Calculated properties

* Zn2In2Bi (P4/mbm): DFT-r2SCAN intensity reflection coefficient at 450 nm 82 %, intensity reflection coefficient at 550 nm 82 %, intensity reflection coefficient at 633 nm 83 %, intensity reflection coefficient at 650 nm 83 %
* FeCu$_5$Ga$_2$ (P4/mmm): DFT-r2SCAN principal component of the electric field gradient at the iron site -0.20 ×10²¹ V/m², asymmetry parameter of the electric field gradient at Fe 0.00